First-principles data

crystal & symmetry & case & theory & remark & result \\
\hline
fluorinated monoclinic HfO$_2$(001) with 7.6 × 10¹⁴ bridging F atoms/cm² & - & C atom (bonded to H, 2 C and Hf; one of 5 alike) of intact adsorbed HfCp(NMe2)3, surface coverage 0.95 nm⁻² & r2SCAN ΔSCF on r2SCAN+rVV10 geometries & its lab check passed, but had no case like this; one of several forms of this termination; the surface is metastable, as it has a lower form & C 1s core ionization energy (relative to the vacuum level of the surface with no adsorbate, calibrated using one experimental peak) 290.07 eV \\
MoS2 & - & recoiling S atom, 2H polytype, bonded to 3 Mo, 150-atom cell at 0 K, at r2SCAN+rVV10's lattice, kicked about 3° off the line of one of its bonds, towards that neighbour, 3° from pointing at a bonded neighbour, 47° from the c axis, on a line that passes 0.1 Å from the Mo atom 2.4 Å ahead, one trajectory after a recoil of 24.8 eV & r2SCAN molecular dynamics & - & recoil atom displacement after 39.83 fs 0.76 Å; recoil atom displacement after 58.65 fs 1.73 Å; recoil atom displacement after 91.55 fs 2.81 Å; recoil atom displacement after 132.01 fs 3.19 Å; recoil atom displacement after 197.03 fs 4.61 Å; recoil atom displacement after 298.85 fs 4.79 Å \\
h-BN & - & $\mathrm{Si_{B}}$–$\mathrm{Si_{B}}$ pair, at the measured lattice, charge +1, spin 1/2, about C1 symmetry, nucleus: N with 1 B at 1.43 Å and 2 Si at 1.65 to 1.71 Å, 1.71 Å from the atom with the most spin & HSE06 & - & PAW-sphere p spin population of the atom 0.047 electrons \\
reaction Rh(CH2CHCH2)(CO)2* → Rh(CH2CCH2)(CO)2* + H* on Si-terminated MnP-type RhSi(011) (axes b < a < c) precovered with 3.8 CH2CHCH2 per nm² & - & cell cross-section 1.58 nm^2 & optB88-vdW//rev-vdW-DF2 & the same calculation in rev-vdW-DF2 missed its lab check on clean surfaces' barriers; the layer has a lower arrangement that the search missed; the surface itself rearranges; the barrier may be too low, as DFT didn't follow the whole path; any barrier to entering the layer is left out & TS energy vs. gas-phase reactant -0.13 eV \\
w-AlN & - & $\mathrm{Li_{Al}}$–$\mathrm{Ti_{Al}}$ pair, charge -2, spin 1/2, about Cs symmetry, nucleus: N with 2 Al at 1.82 Å, 1 Ti at 1.86 Å and 1 Li at 2.08 Å, 1.86 Å from the atom with the most spin & DD-PBE0 on HSE06 geometries & - & ¹⁴N Fermi contact hyperfine constant -4.12 MHz; ¹⁴N dipolar HFCC A$_{dip}$ (A∥ = A$_{iso}$ + 2A_dip) -0.56 MHz; quadrupolar coupling constant C$_Q$ for nitrogen-14 -0.89 MHz; net spin within the atom's Voronoi cell -0.018 electrons \\
the reaction Al(C2H5)2* + Ti(CH3)Cl3* → Al(C2H5)2Cl* + Ti(CH3)Cl2* on Al-terminated Al3Ti(110) & - & - & r2SCAN+rVV10//rev-vdW-DF2 & this method puts whole depositions too far uphill; may include the slab's own magnetism & ΔE$_r$ (each adsorbed species calculated separately) 0.30 eV \\
(0001)-oriented wurtzite AlN between shorted (111)-oriented platinum electrodes & - & 8 cation planes thick, fcc Pt strained to fit the film, abrupt single-domain model, with 1/3 N added for each outermost cation at its top interface, polarized toward the top interface, planes counted from the interface that the polarization points away from & r2SCAN+rVV10 & not checked against measurements; an electrode reconstructed & layer-resolved out-of-plane cation–anion polar shift (cation layer 1) 0.50 Å; layer-resolved out-of-plane cation–anion polar shift (cation layer 2) 0.58 Å; layer-resolved out-of-plane cation–anion polar shift (cation layer 3) 0.58 Å; layer-resolved out-of-plane cation–anion polar shift (cation layer 4) 0.58 Å; layer-resolved out-of-plane cation–anion polar shift (cation layer 5) 0.58 Å; layer-resolved out-of-plane cation–anion polar shift (cation layer 6) 0.58 Å \\
bare Ir(111) & - & C atom (bonded to H, 2 C and Ir; one of 5 alike) of intact adsorbed (1,5-cyclooctadiene)(ethylcyclopentadienyl)iridium, coverage 0.63 per nm² & RPBE ΔSCF on r2SCAN+rVV10 geometries & not checked against measurements; partly dissociated, with a bond stretched by over 18% & core-level C 1s binding-energy shift (relative to C bonded to H, 2 C and Ir in gaseous Ir(EtCp)(cod), a mean over 5 such atoms, after adding the adsorbate-free surface's work function) -0.63 eV \\
S in place of one Mo atom 2.3 Å below the Mo/Si-terminated tetragonal MoSi2(110) surface & - & S relaxes off the site & rev-vdW-DF2 & - & signed vertical distance of S above the clean slab's top atoms -1.21 Å; off-centre displacement of the sulfur atom 1.21 Å; distance from the sulfur atom to its nearest silicon neighbor 2.25 Å; distance from the sulfur atom to its nearest molybdenum neighbor 2.51 Å; net Bader charge of S -1.05 e; largest shift in a host atom's position 0.83 Å \\
ordered GeSe$_{0.25}$S$_{0.75}$ & P$\bar{1}$ & $\mathrm{Ni_{Ge}}$ center, alloy with ordered site occupancy, 2i crystallographic site with 3 adjacent sulfur atoms, 2.44 Å away on average & r2SCAN+rVV10 with HSE06 band edges & this method missed its lab check on levels & ZPL position for electron capture by a center of charge 0 1.05 eV; relaxation energy for electron capture in charge state 0 0.27 eV; average phonon energy for electron capture in charge state 0 23 meV; lower limit of the Huang-Rhys parameter for electron capture at q = 0 12.1; configuration-coordinate crossing-point barrier for electron capture by the 0 charge state 0.54 eV; photoluminescence linewidth at 300 K for recombination of a conduction-band electron with the defect in charge state 0 0.29 eV \\
an N dangling bond (backed by two Ga and one Al) with Se in place of the N near the interface of SiO2 on the polar faces of Al0.25Ga0.75N & - & 1.1 Å into the Al0.25Ga0.75N from interface 2, the N face, (000-1), of Al0.25Ga0.75N against SiO2 & HSE06 & one site in one model & M$_{tot}$ (spin) for charge state +1 1 μ_B; Se–Al bond length, the shortest bond of the Se atom, in charge state +1 2.388 Å; intrinsic atomic orbital charge, Se atom, q = +1 0.16 e; maximum on-site spin moment from Hirshfeld partitioning, on Se, charge state +1 0.40 μ_B \\
rutile GeO2 & P42/mnm & Ga on Ge's site next to Ga on Ge's site, charge 0, spin 1, about Cs symmetry, nucleus: Ge with 6 O at 1.82 to 1.93 Å, 1.93 Å from the atom with the most spin & DD-PBE0 on HSE06 geometries & the isotropic part lacks core polarization & isotropic ⁷³Ge hyperfine constant 4.66 MHz; anisotropic ⁷³Ge hyperfine coupling constant b (A∥ = a + 2b) 0.14 MHz \\
single In vacancy near where Al$_2$O$_3$ meets the As-terminated (001) face of In$_{0.5}$Ga$_{0.5}$As & - & 8.4 Å toward the In$_{0.5}$Ga$_{0.5}$As interior from interface 2, at the lower, As-terminated (001) face of In$_{0.5}$Ga$_{0.5}$As against Al$_2$O$_3$, 4 As neighbour shell & r²SCAN & one site in one model; the defect moves or rebonds away from this site; not converged with the cell's size; the same calculation in HSE06 missed its lab check & spacing of the (q/q−1) and (q+1/q) charge transition levels, U_eff = ε(q/q−1) − ε(q+1/q), at q = +2 -0.41 eV; spacing of the (q/q−1) and (q+1/q) charge transition levels, U_eff = ε(q/q−1) − ε(q+1/q), at q = +1 0.79 eV \\
alpha-quartz SiO$_2$ & - & $\mathrm{Mg_{Si}}$–$\mathrm{Sn_{Si}}$ pair, ground-state structure at each charge state q & HSE06 & not checked against measurements & (−/2−) level relative to the valence band maximum 3.23 eV; ∂(ε(-1/-2) − E$_{VBM}$)/∂P 65 meV/GPa; pressure coefficient of the depth of the (-1/-2) charge transition level below the conduction band edge 40 meV/GPa \\
silyl-transfer reaction RuF5 + SiH4 → Ru(SiH3)F4 + HF in the gas phase & - & - & ωB97X-D3(BJ) & spin-contaminated; a species has a lower, rearranged form; a species is a high-lying doublet, not what would really form & 298 K reaction entropy at 1 bar 9.9 J/(mol K) \\
glassy ZnSnO$_3$ & - & reaction Sn-O + H2O → Sn-OH + H-O of one molecule with one Sn-O bond, reaction at one typical 2.13 Å bond, where the attacked Sn has 6 O ligands and the departing O binds 1 Zn and 2 Sn at 102° and 134° to that bond & r2SCAN on r2SCAN+rVV10 geometries & the same calculation in r2SCAN+rVV10 missed its lab check on reaction energies; a learned potential made the glass; other bonds change too; the search is unsure in glasses with a metal; the molecule falls apart with no barrier; the attacked bond doesn't fully break & reaction energy ΔE referenced to the isolated molecule and the bare glass, negative if favorable 1.41 eV \\
clean NiAl(110) surface & - & ordered monolayer of the thiol C2H6S (R-SH → RS* + ½ H2, R = ethyl) & rev-vdW-DF2 & not checked against measurements; a small difference, which magnifies errors & reaction energy per additional molecule as coverage goes from 3.46 to 4.33 nm⁻² (negative if favourable) -1.1 eV \\
transition state of the gas-phase ligand exchange Ru(acac)2(CO)2 + AlCl3 → Ru(acac)Cl(CO)2 + Al(acac)Cl2 & - & singlet path, step 1 of 2; acac: acetylacetonate & ωB97X-V & - & magnitude of the imaginary vibrational frequency 74 cm^-1; sum of Hirshfeld atomic charges Σq over the fragment from reactant 1 0.33 e \\
amorphous In-Ga-O with In:Ga = 1:2 & - & In atom (bonded to 6 O; 2.63 Å from the defect) at interstitial H (charge +1; as a hydroxyl; nearest metals Ga at 2.3 Å, In at 2.4 Å, In at 2.6 Å, Ga at 2.7 Å and In at 2.9 Å) & LAK on r2SCAN geometries & such values missed their lab check, which had only other elements; a learned potential made the glass & ¹¹⁵In quadrupolar coupling constant C_Q -140 MHz \\
amorphous Ga-Zn-O with Ga:Zn = 1:1 & - & Ga atom (with a share of the trapped electrons; neighbours O at 1.92, 1.92 and 2.07 Å; nearest metal Zn at 2.36 Å; 3.43 Å from the defect) at interstitial H (charge -1; as a hydroxyl; nearest metals Ga at 2.4 Å, Zn at 2.5 Å, Zn at 2.5 Å, Ga at 2.8 Å and Ga at 3.0 Å) & r²SCAN & not checked against measurements; a learned potential made the glass; metals trap two of the electrons; without the cell's charged background, about 0.2 eV higher per unit of positive charge; with the core hole its sign may differ & Ga 1s XPS binding energy shift (initial-state approximation) referenced to the mean of all Ga sites in the defect-free film -0.12 eV; ΔE$_B$(Ga 1s, initial state) with respect to the same site in the defect-free cell -0.55 eV \\
non-crystalline In$_2$O$_3$ & - & O atom (bonded to 3 In; 2.91 Å from the defect) at interstitial H (charge -1; as H on metal; nearest metals In at 1.9 Å, In at 2.7 Å, In at 2.9 Å, In at 3.1 Å and In at 3.2 Å) & r²SCAN & not checked against measurements; a learned potential made the glass; usually not the lowest form at this charge; without the cell's charged background, about 0.2 eV higher per unit of positive charge; with the core hole its sign may differ & O 1s XPS binding energy shift (initial-state approximation) referenced to the mean of all O sites in the defect-free film -0.23 eV; ΔE$_B$(O 1s, initial state) with respect to the same site in the defect-free cell 0.00 eV \\
dissociation of adsorbed CH$_3$CHCH$_2$ into adsorbed CH$_2$CHCH$_2$ and H on Pt(111) & - & - & r2SCAN+rVV10//rev-vdW-DF2 & the same calculation in rev-vdW-DF2 missed its lab check & forward barrier E$_a$,fwd, referenced to the adsorbed reactant 0.69 eV; TS energy vs. gas-phase reactant -1.10 eV \\
cubic BAs & F-43m & Hf on B's site, charge -1, Hf relaxed off the site, like an interstitial beside a vacancy & HSE06 & rough, as its electronic state depends on the k-points & hafnium–arsenic separation for the 5th to 6th nearest As atoms in the combined coordination environment of Hf and its original site 2.65 Å; d(Hf–As) for the 7th closest As atom among the neighbours of Hf and of its initial site 3.91 Å \\
monoclinic Ga$_2$O$_3$ & - & $\mathrm{Be_{Ga}}$–$\mathrm{F_{O}}$ pair, ground-state structure at each charge state q & r²SCAN & the supercell may bias an open shell's anisotropy; not checked against measurements & gradient of formation energy against tensile biaxial strain, (001) plane, charge +1, p-type limit (E$_F$ at VBM) 60 meV/%; ∂E$_{form}$/∂ε for [100] uniaxial loading with free lateral relaxation, tensile strain positive, charge +1, Fermi energy at the VBM 0 meV/% \\